* monoclinic hafnium dioxide (space group P21/c, No. 14), Ru interstitial, net spin 1 μB at charge -1 and 0 μB at charge -2: r2SCAN (remark: one charge is never the lowest (negative U)) ΔQ (-1/-2) 2.66 amu^½ Å, largest single-atom relaxation between charge states -1 and -2 0.18 Å